Simulation summary

Formula  Case  Theory  Remark  Initial-state contribution to the In 1s binding energy shift from the average over In atoms in the defect-free film [eV]  In 1s binding energy shift in the initial-state approximation, relative to the same atom without the defect [eV]
amorphous InGaZnO4  In atom (bonded to 5 O; 3.86 Å from the defect) at an O vacancy (charge 0; the missing O was bonded to 1 In, 1 Ga and 1 Zn; nearest metals Zn at 1.6 Å, Ga at 1.9 Å, In at 1.9 Å, Ga at 2.6 Å and Ga at 3.0 Å)  r²SCAN  not checked against measurements; a learned potential made the glass; with the core hole its sign may differ  -0.29  -0.06